| Crystal | Space group | Theory | Remark | Result |
|---|---|---|---|---|
| D023 Al$_3$Hf | - | r²SCAN+SOC | The undoped crystal's own electrons and holes change the coefficient by 10 μV/K or more up to 10²¹ per cm³ at 300 K, up to 10²¹ at 600 K and up to 10²¹ at 900 K, and the second set's often at heavier doping and lower temperature too. Those values, of which some even have their sign reversed, hang on the overlap, and on giving electrons and holes the same relaxation time | undoped conductivity σ along lattice vector a divided by scattering time τ at 300 K 510 ×10¹⁸ per Ω m s; undoped conductivity σ along lattice vector a divided by scattering time τ at 600 K 510 ×10¹⁸ per Ω m s; undoped conductivity σ along lattice vector a divided by scattering time τ at 900 K 510 ×10¹⁸ per Ω m s; conductivity-to-relaxation-time ratio (undoped, c direction, 300 K) 270 ×10¹⁸ per Ω m s; conductivity-to-relaxation-time ratio (undoped, c direction, 600 K) 270 ×10¹⁸ per Ω m s; conductivity-to-relaxation-time ratio (undoped, c direction, 900 K) 270 ×10¹⁸ per Ω m s |
| Sc$_2$Se$_2$S | C2/m | r²SCAN+SOC | The undoped crystal's own electrons and holes change the coefficient by 10 μV/K or more up to 10¹⁸ per cm³ at 900 K, and the second set's often at heavier doping and lower temperature too. Those values hang on the gap, and on giving electrons and holes the same relaxation time. r2SCAN usually makes a gap too narrow. HSE06 gives these bands a gap of 1.41 eV | intrinsic σ/τ along the most conductive axis at 600 K 0.0010 ×10¹⁸ per Ω m s; intrinsic σ/τ along the most conductive axis at 900 K 0.037 ×10¹⁸ per Ω m s; undoped electrical conductivity over relaxation time along the second principal axis at 600 K 0.00099 ×10¹⁸ per Ω m s; undoped electrical conductivity over relaxation time along the second principal axis at 900 K 0.035 ×10¹⁸ per Ω m s; undoped σ/τ along the least conducting axis at 600 K 0.00089 ×10¹⁸ per Ω m s; undoped σ/τ along the least conducting axis at 900 K 0.031 ×10¹⁸ per Ω m s |
| ordered CdSnSb$_{1.5}$As$_{0.5}$ | C2 | r²SCAN+SOC | The undoped crystal's own electrons and holes change the coefficient by 10 μV/K or more up to 10¹⁹ per cm³ at 300 K, up to 10¹⁹ at 600 K and up to 10²⁰ at 900 K, and the second set's often at heavier doping and lower temperature too. Those values, of which some even have their sign reversed, hang on the gap, and on giving electrons and holes the same relaxation time. r2SCAN usually makes a gap too narrow. HSE06 gives these bands a gap of 0.04 eV | undoped σ/τ along the least conducting axis at 300 K 0.33 ×10¹⁸ per Ω m s; undoped σ/τ along the least conducting axis at 600 K 1.0 ×10¹⁸ per Ω m s; undoped σ/τ along the least conducting axis at 900 K 2.2 ×10¹⁸ per Ω m s |
| ZrPbTl$_2$Se$_4$ | C2/c | HSE06+SOC | - | undoped electrical conductivity over relaxation time at 600 K 0.00088 ×10¹⁸ per Ω m s; undoped electrical conductivity over relaxation time at 900 K 0.022 ×10¹⁸ per Ω m s |
| Ag2AuAsS4 | I-4 | r²SCAN+SOC | The undoped crystal's own electrons and holes change the coefficient by 10 μV/K or more up to 10¹⁸ per cm³ at 300 K, up to 10¹⁹ at 600 K and up to 10²⁰ at 900 K, and the second set's often at heavier doping and lower temperature too. Those values, of which some even have their sign reversed, hang on the gap, and on giving electrons and holes the same relaxation time. r2SCAN usually makes a gap too narrow. HSE06 gives these bands a gap of 0.83 eV | undoped conductivity σ along lattice vector a divided by scattering time τ at 300 K 0.037 ×10¹⁸ per Ω m s; undoped conductivity σ along lattice vector a divided by scattering time τ at 600 K 0.69 ×10¹⁸ per Ω m s; undoped conductivity σ along lattice vector a divided by scattering time τ at 900 K 2.1 ×10¹⁸ per Ω m s; conductivity-to-relaxation-time ratio (undoped, c direction, 300 K) 0.026 ×10¹⁸ per Ω m s; conductivity-to-relaxation-time ratio (undoped, c direction, 600 K) 0.53 ×10¹⁸ per Ω m s; conductivity-to-relaxation-time ratio (undoped, c direction, 900 K) 1.7 ×10¹⁸ per Ω m s |
| AuCsSe$_3$ | C2/c | HSE06+SOC | - | intrinsic σ/τ along the most conductive axis at 900 K 0.00019 ×10¹⁸ per Ω m s; undoped electrical conductivity over relaxation time along the second principal axis at 900 K 0.00013 ×10¹⁸ per Ω m s; undoped σ/τ along the least conducting axis at 900 K 8.1e-05 ×10¹⁸ per Ω m s |
| Al$_2$Ca$_3$Si$_2$ | Immm | HSE06+SOC | - | undoped conductivity σ along lattice vector a divided by scattering time τ at 300 K 230 ×10¹⁸ per Ω m s; undoped conductivity σ along lattice vector a divided by scattering time τ at 600 K 230 ×10¹⁸ per Ω m s; undoped conductivity σ along lattice vector a divided by scattering time τ at 900 K 220 ×10¹⁸ per Ω m s; intrinsic b-axis conductivity normalised by the relaxation time τ at 300 K 230 ×10¹⁸ per Ω m s; intrinsic b-axis conductivity normalised by the relaxation time τ at 600 K 230 ×10¹⁸ per Ω m s; intrinsic b-axis conductivity normalised by the relaxation time τ at 900 K 230 ×10¹⁸ per Ω m s |
| Pt$_2$CuS$_4$ | P2/m | r²SCAN+SOC | The undoped crystal's own electrons and holes change the coefficient by 10 μV/K or more up to 10¹⁹ per cm³ at 600 K and up to 10²⁰ at 900 K, and the second set's often at heavier doping and lower temperature too. Those values, of which some even have their sign reversed, hang on the gap, and on giving electrons and holes the same relaxation time. r2SCAN usually makes a gap too narrow. HSE06 gives these bands a gap of 0.98 eV | undoped σ/τ along the least conducting axis at 300 K 0.0016 ×10¹⁸ per Ω m s; undoped σ/τ along the least conducting axis at 600 K 0.16 ×10¹⁸ per Ω m s; undoped σ/τ along the least conducting axis at 900 K 1.0 ×10¹⁸ per Ω m s |
| SrAuScSe3 | P21/m | r²SCAN+SOC | The undoped crystal's own electrons and holes change the coefficient by 10 μV/K or more up to 10¹⁹ per cm³ at 300 K, up to 10²⁰ at 600 K and up to 10²⁰ at 900 K, and the second set's often at heavier doping and lower temperature too. Those values, of which some even have their sign reversed, hang on the gap, and on giving electrons and holes the same relaxation time. r2SCAN usually makes a gap too narrow. HSE06 gives these bands a gap of 0.50 eV | undoped electrical conductivity over relaxation time at 300 K 0.65 ×10¹⁸ per Ω m s; undoped electrical conductivity over relaxation time at 600 K 2.3 ×10¹⁸ per Ω m s; undoped electrical conductivity over relaxation time at 900 K 4.5 ×10¹⁸ per Ω m s |
| InMgDy | P$\bar{6}$2m | HSE06 hybrid DFT | - | undoped conductivity σ along lattice vector a divided by scattering time τ at 300 K 46 ×10¹⁸ per Ω m s; undoped conductivity σ along lattice vector a divided by scattering time τ at 600 K 46 ×10¹⁸ per Ω m s; undoped conductivity σ along lattice vector a divided by scattering time τ at 900 K 48 ×10¹⁸ per Ω m s; conductivity-to-relaxation-time ratio (undoped, c direction, 300 K) 130 ×10¹⁸ per Ω m s; conductivity-to-relaxation-time ratio (undoped, c direction, 600 K) 130 ×10¹⁸ per Ω m s; conductivity-to-relaxation-time ratio (undoped, c direction, 900 K) 130 ×10¹⁸ per Ω m s |
| Sn$_2$Ca$_6$NF | Fm$\bar{3}$m | r²SCAN+SOC | The undoped crystal's own electrons and holes change the coefficient by 10 μV/K or more up to 10¹⁸ per cm³ at 600 K and up to 10¹⁹ at 900 K, and the second set's often at heavier doping and lower temperature too. Those values hang on the gap, and on giving electrons and holes the same relaxation time. r2SCAN usually makes a gap too narrow. HSE06 gives these bands a gap of 0.51 eV | undoped electrical conductivity over relaxation time at 300 K 0.0088 ×10¹⁸ per Ω m s; undoped electrical conductivity over relaxation time at 600 K 0.31 ×10¹⁸ per Ω m s; undoped electrical conductivity over relaxation time at 900 K 1.3 ×10¹⁸ per Ω m s |
| Bi2TeS2 | R3m | r²SCAN+SOC | The undoped crystal's own electrons and holes change the coefficient by 10 μV/K or more up to 10¹⁸ per cm³ at 300 K, up to 10¹⁹ at 600 K and up to 10²⁰ at 900 K, and the second set's often at heavier doping and lower temperature too. Those values, of which some even have their sign reversed, hang on the gap, and on giving electrons and holes the same relaxation time. r2SCAN usually makes a gap too narrow. HSE06 gives these bands a gap of 0.31 eV | undoped conductivity σ along lattice vector a divided by scattering time τ at 300 K 0.026 ×10¹⁸ per Ω m s; undoped conductivity σ along lattice vector a divided by scattering time τ at 600 K 0.54 ×10¹⁸ per Ω m s; undoped conductivity σ along lattice vector a divided by scattering time τ at 900 K 2.0 ×10¹⁸ per Ω m s; conductivity-to-relaxation-time ratio (undoped, c direction, 300 K) 0.0093 ×10¹⁸ per Ω m s; conductivity-to-relaxation-time ratio (undoped, c direction, 600 K) 0.17 ×10¹⁸ per Ω m s; conductivity-to-relaxation-time ratio (undoped, c direction, 900 K) 0.55 ×10¹⁸ per Ω m s |